Computed values

niobium diboride in P6/mmm, diffusion of interstitial H
functional: r2SCAN+rVV10 on rescaled r2SCAN geometries
remark: not checked against measurements; the real crystal is probably full of vacancies, unlike this ideal one
migration barrier for diffusion within the (001) plane (without zero-point energy): 0.39 eV
migration barrier for diffusion within the (001) plane (with zero-point energy from r2SCAN): 0.37 eV

niobium trialuminide in I4/mmm, diffusion of interstitial N
functional: RPBE on rescaled r2SCAN geometries
remark: not checked against measurements
migration barrier for diffusion within the (001) plane (without zero-point energy): 1.17 eV
migration barrier for diffusion within the (001) plane (with zero-point energy from r2SCAN): 1.16 eV